Relaxed structures from a DFT study of these cases:
- solid Y(hmds)(C10H9)2 (C10H9 has SMILES Cc1cc2cccc[c-]2c1); molecular crystal, hypothetical packing copied from the Gd analogue
- gaseous Y(hmds)(C10H9)2 (C10H9 has SMILES Cc1cc2cccc[c-]2c1); hypothetical packing copied from the Gd analogue

They can include metastable forms, forms that only their symmetry keeps from distorting, and reference structures, such as a clean host or a free molecule. Many lattices were held, and may come from another functional.

The crystal (YSi2C26H36N), relaxed in rev-vdW-DF2 with the lattice free:
{"group": "P2_1/c", "cell": {"a": 10.906, "b": 15.322, "c": 18.26, "beta": 125.05}, "sites": [["C", "4e", 0.002, 0.7297, 0.7914], ["C", "4e", 0.0163, 0.1782, 0.2118], ["C", "4e", 0.0652, 0.1607, 0.0301], ["C", "4e", 0.0969, 0.179, 0.4982], ["C", "4e", 0.1147, 0.2298, 0.9944], ["C", "4e", 0.1165, 0.1629, 0.7329], ["C", "4e", 0.128, 0.6388, 0.3296], ["C", "4e", 0.1547, 0.711, 0.8283], ["C", "4e", 0.1684, 0.5384, 0.685], ["C", "4e", 0.1743, 0.1349, 0.4667], ["C", "4e", 0.1779, 0.5509, 0.3489], ["C", "4e", 0.1921, 0.2154, 0.9539], ["C", "4e", 0.1966, 0.0455, 0.4578], ["C", "4e", 0.2359, 0.7086, 0.3547], ["C", "4e", 0.2385, 0.2013, 0.4415], ["C", "4e", 0.2415, 0.5864, 0.172], ["C", "4e", 0.2883, 0.0233, 0.4309], ["C", "4e", 0.2955, 0.6918, 0.0502], ["C", "4e", 0.3287, 0.5333, 0.3912], ["C", "4e", 0.3323, 0.176, 0.415], ["C", "4e", 0.3574, 0.0881, 0.411], ["C", "4e", 0.381, 0.5813, 0.6323], ["C", "4e", 0.3889, 0.6878, 0.3963], ["C", "4e", 0.4334, 0.6014, 0.4144], ["C", "4e", 0.4621, 0.1799, 0.2488], ["C", "4e", 0.4823, 0.604, 0.8239], ["H", "4e", 0.0426, 0.1478, 0.5262], ["H", "4e", 0.0564, 0.6631, 0.5015], ["H", "4e", 0.0659, 0.5415, 0.6163], ["H", "4e", 0.0745, 0.0962, 0.7272], ["H", "4e", 0.0944, 0.0951, 0.0202], ["H", "4e", 0.0979, 0.0015, 0.8318], ["H", "4e", 0.1197, 0.5759, 0.1212], ["H", "4e", 0.1208, 0.1438, 0.2373], ["H", "4e", 0.1211, 0.1699, 0.1025], ["H", "4e", 0.1371, 0.5498, 0.7318], ["H", "4e", 0.148, 0.5054, 0.976], ["H", "4e", 0.152, 0.1678, 0.6872], ["H", "4e", 0.175, 0.6953, 0.996], ["H", "4e", 0.2029, 0.646, 0.8404], ["H", "4e", 0.2114, 0.029, 0.1962], ["H", "4e", 0.2182, 0.1716, 0.8012], ["H", "4e", 0.2256, 0.1516, 0.9445], ["H", "4e", 0.2698, 0.5731, 0.2396], ["H", "4e", 0.2918, 0.5846, 0.56], ["H", "4e", 0.2925, 0.5319, 0.1586], ["H", "4e", 0.3123, 0.5452, 0.9278], ["H", "4e", 0.341, 0.633, 0.039], ["H", "4e", 0.348, 0.7489, 0.042], ["H", "4e", 0.369, 0.034, 0.9065], ["H", "4e", 0.3871, 0.2253, 0.3997], ["H", "4e", 0.4005, 0.2357, 0.2514], ["H", "4e", 0.4187, 0.12, 0.2601], ["H", "4e", 0.4206, 0.5131, 0.6486], ["H", "4e", 0.4232, 0.1466, 0.6594], ["H", "4e", 0.4314, 0.0676, 0.3919], ["H", "4e", 0.4355, 0.177, 0.1808], ["H", "4e", 0.449, 0.0846, 0.0538], ["H", "4e", 0.4553, 0.6184, 0.8724], ["H", "4e", 0.4708, 0.7395, 0.4146], ["H", "4e", 0.4758, 0.6211, 0.6448], ["H", "4e", 0.4769, 0.036, 0.664], ["N", "4e", 0.2467, 0.723, 0.6801], ["Si", "4e", 0.3161, 0.6179, 0.7038], ["Si", "4e", 0.3302, 0.6914, 0.1636], ["Y", "4e", 0.0633, 0.7108, 0.1768]]}

A free molecule (26 C, 36 H, 1 N, 2 Si and 1 Y atoms), relaxed in rev-vdW-DF2:
66
pbc="F F F"
H 2.113 3.778 2.484
H 3.093 1.934 3.826
H 3.52 -4.726 1.079
H 2.513 -4.093 3.258
H 1.557 3.46 0.086
H 3.554 -0.285 2.806
H 2.385 -4.18 -1.055
H 0.278 -3.022 3.366
H 3.757 -1.004 -3.065
H 2.005 -1.001 -3.337
H 2.763 -2.304 -2.382
H -3.512 -2.785 -0.92
H -2.596 -2.106 -2.283
H -3.073 -1.06 -0.922
H -1.092 4.053 -1.325
H -1.084 3.796 -3.085
H 0.313 3.296 -2.106
H -4.016 0.978 -1.96
H -3.702 2.36 -3.038
H -3.84 2.616 -1.287
H 0.03 0.338 -3.296
H -1.593 -0.39 -3.347
H -1.242 1.075 -4.291
H -0.754 3.653 1.362
H -2.078 3.435 2.539
H -2.453 3.768 0.833
H -4.255 1.192 0.849
H -3.817 1.006 2.563
H -3.588 -0.349 1.428
H 1.739 1.487 -2.137
H 3.471 -1.752 0.234
H -0.083 -2.935 -2.181
H -2.032 -2.215 1.659
H -0.533 -0.507 2.495
H -1.024 0.858 3.437
H 0.415 1.039 2.458
C 2.302 2.815 2.005
C 2.863 1.76 2.773
C 2.559 -4.208 1.092
C 1.981 -3.855 2.335
C 1.989 2.642 0.668
C 3.119 0.522 2.21
C 1.927 -3.902 -0.102
C 0.737 -3.246 2.399
N -1.172 0.922 -0.387
C 2.785 -1.225 -2.593
C -2.72 -2.067 -1.192
C -0.787 3.353 -2.12
C -3.457 1.924 -2.055
C -1.047 0.566 -3.332
C -1.761 3.231 1.503
C -3.517 0.745 1.534
C 2.102 0.912 -1.287
C 3.033 -0.795 -0.04
C -0.229 -2.815 -1.107
C -1.267 -2.448 0.919
C 2.266 1.399 0.048
C 2.844 0.32 0.834
C 0.673 -3.252 -0.078
C 0.037 -2.979 1.197
C 2.621 -0.411 -1.344
C -1.446 -2.416 -0.486
Si -1.593 1.659 -1.89
C -0.599 0.6 2.452
Si -1.783 1.38 1.151
Y 0.403 -0.543 0.148
